Simulation summary

| Crystal | Space group | Case | Theory | Remark | Result |
|---|---|---|---|---|---|
| Si | Fd-3m | Cu migration by the interstitial mechanism, diamond-cubic, charge 0, unpaired electrons: 1 | r2SCAN | At the lowest form or the saddle a carrier is only weakly bound, and spreads over much of the supercell | three-dimensional migration energy 0.18 eV |
| θ-aluminum(III) oxide | - | vacancy-mediated C diffusion on the O sublattice, q = 0 | HSE06 | r2SCAN's barrier changed by +0.39 eV from the smaller supercell to the larger, so it may not be converged in the cell's size; r2SCAN's value in the smaller cell, where this and the later corrections are taken, differs from the larger cell's by 0.39 eV; this method missed its lab check | barrier height for migration in the [0 1 0] direction 3.32 eV |
| zinc-blende boron nitride | - | W_i diffusion, q = +2 | CCSD(T) embedded in RPA+ | r2SCAN's value in the smaller cell, where this and the later corrections are taken, differs from the larger cell's by 0.29 eV; this method missed its lab check | three-dimensional diffusion barrier 2.10 eV |
| rock-salt magnesium monoxide | - | In_i diffusion, q = +3 | HSE06 | In r2SCAN a form with the displaced host atom further from the guest, or the host further rearranged, lies up to 0.9 eV below the lowest compact form | three-dimensional migration energy 1.58 eV |